Calculated properties

Calculations on the v(Ge)⁰ defect (next to 3 As and 1 Ge) in monoclinic Ge₃As₂P (space group C2/m, no. 12) (relative to the pure elements, supercell of 36 atoms) with HSE06+D3(BJ) (remark: doubtful: it includes the strain energy of another functional's geometry) yield a defect formation enthalpy ΔHf of 3.41 eV.
Calculations on the rhombohedral FeNi₆ (101̄1) surface (space group R3̄, no. 148) (4.1 Å thick film) with HISS yield an electronic density of states near the Fermi level (within about 0.2 eV) of 0.294 states/eV per atom and a highest spin moment of any atom of 3.348 Bohr magnetons.
Calculations on the trigonal Fe₇GaAl₄ (101̄0) surface (space group P3̄m1, no. 164) (7.0 Å thick film) with PBEsol (remark: doubtful: the cells may differ in a second way, such as a distortion that only some of them made, so their differences needn't come from the stated change) yield an electron work function of 4.42 eV.
Calculations on Pd6NiAl2 (space group Fmmm) with PBEsol yield a θD from the mean sound velocity of 341.6 K.
With HISS+SOC, we obtain for a two-dimensional structure of trigonal GaAl₃N₃Sb (space group P3m1, no. 156) (1-layer slab) (remark: doubtful) an electron work function of 4.83 eV.
With r2SCAN+rVV10, we obtain for NiO (space group P42/mmc) a calculated E_gap of 0.00 eV. In experiments on NiO (phase not stated), the band gap is 3.7 eV (from high-temperature measurements, conductivity and photoconductivity).
With MACE-MPA-0 (machine-learned potential), we obtain for orthorhombic Ti₅Al₃ (space group Fmmm, no. 69) a bulk modulus of 121 GPa.
With PBEsol, we obtain for the monoclinic MgMnF₄ (001) surface (space group C2/c, no. 15) (3.6 Å thick film) a surface energy σ of 0.46 J/m².
Calculations on alpha-Ti with LDA yield an electronic density of states near the Fermi level (within about 0.4 eV) of 1.399 states/eV per atom.
Calculations on monoclinic MgTaVO₆ (space group Cm, no. 8) with r²SCAN yield a heat of formation of -2.87 eV per atom.
With PBEsol, we obtain for the (001) surface of KSbF6 (space group Fm-3m) (4.5 Å film) an ionization potential (IP) of 9.37 eV.
With LDA, we obtain for the (010) surface of Ba2SrWO6 (space group C2/m) (12.0 Å film) an ionization potential (IP) of 5.24 eV.
With MVS, we obtain for Nb substituting for V in V2GaC (space group P63/mmc) (1 in 16) an electronic density of states near the Fermi level (within about 0.4 eV) of 0.527 states/eV per atom.
With vdW-DF3-opt2, we obtain for the Re(Pd) defect in C11b Ti₂Pd (sublattice concentration 1/9) (remark: doubtful: it includes the strain energy of another functional's geometry) a substitution energy E_sub of 0.52 eV.
Calculations on the Pd(Pt) defect in cubic V₆PtIn (space group Pm3̄, no. 200) (sublattice concentration 1/4) with r²SCAN yield a substitution energy E_sub of 1.48 eV.
Calculations on orthorhombic BaSrAl₄S₈ (space group C222, no. 21) with OFR2 yield a calculated E_gap of 3.85 eV.
With HSE06, we obtain for the Ge(C) defect in trigonal Sc₂C (space group P3̄m1, no. 164) (dopant: Ge, 25%) an electronic density of states near the Fermi level (within about 0.4 eV) of 0.601 states/eV per atom.
Calculations on Fe9Co2Pt (space group P4/mmm) with optB88-vdW yield an electronic density of states near the Fermi level (within about 0.4 eV) of 0.716 states/eV per atom, a degree of spin polarisation around EF of -31.56 % and a highest spin moment of any atom of 2.714 Bohr magnetons.
With PBEsol, we obtain for hexagonal CoNiCu₂ (space group P6̄m2, no. 187) a heat of formation of 0.09 eV per atom.
With r²SCAN, we obtain for the Hf(V) defect in tetragonal VW₂B₂ (space group P4/mbm, no. 127) (sublattice concentration 1/6) an electronic density of states near the Fermi level (within about 0.4 eV) of 0.413 states/eV per atom.
With MACE-MPA-0 (machine-learned potential), we obtain for the tetragonal PtCu₃ (100) surface (space group I4/mmm, no. 139) (7.4 Å thick film) a surface energy σ of 1.50 J/m².
Calculations on triclinic Li₂IrI₃Br₃ (space group P1, no. 1) with PBEsol+SOC yield an electronic density of states near the Fermi level (within about 0.4 eV) of 0.480 states/eV per atom.
Calculations on BaHBr2 (space group P2/m) with optPBE-vdW yield a bulk modulus of 26 GPa.
With PBEsol+DMFT, we obtain for the Ga(Mn)⁰ defect in tetragonal MnIr₄Ga₃ (space group I4/mmm, no. 139) (32-atom simulation cell) a maximum long-time d-shell magnetic moment in the paramagnetic phase of 3.895 Bohr magnetons and a largest instantaneous d-electron local moment of 4.003 Bohr magnetons.
Calculations on the tetragonal V₄CrMn₃ (110) surface (space group P4/mmm, no. 123) (4.0 Å thick film) with PBEsol yield a surface energy σ of 3.31 J/m².
Calculations on the (001) surface of NiTi2O5 (space group Cmcm) (14.8 Å film) with HSE06 yield a conduction band minimum below the vacuum level of 2.87 eV.
With HSE06, we obtain for a neutral Sn interstitial in Sr2PdNi3Sn4 (space group P-4m2) (30-atom cell) an electronic density of states near the Fermi level (within about 0.4 eV) of 0.400 states/eV per atom.
With WC, we obtain for fluorite-type PtSn₂ an electronic density of states near the Fermi level (within about 0.2 eV) of 0.356 states/eV per atom and an average vF of 8.765 10⁵ m/s.
With r2SCAN+rVV10, we obtain for the (110) surface of Ti2RuNiSb2 (space group I-42d) (10.6 Å film) a calculated smallest direct gap of 0.213 eV.
Calculations on the alpha-ZrSi (110) surface (6.6 Å thick film) with r2SCAN+SOC yield a surface energy σ of 1.87 J/m².
With r²SCAN, we obtain for the rhombohedral HfTi₂C₂ (112̄0) surface (space group R3̄m, no. 166) (4.7 Å thick film) an electronic density of states near the Fermi level (within about 0.2 eV) of 0.709 states/eV per atom.
With HSE12s, we obtain for the Cl(Br) defect in tetragonal InSb₂O₄Br (space group P4/mmm, no. 123) (sublattice concentration 1/4) a calculated largest gap near EF of 1.898 eV and a calculated energy gap between occupied and unoccupied states of 1.898 eV.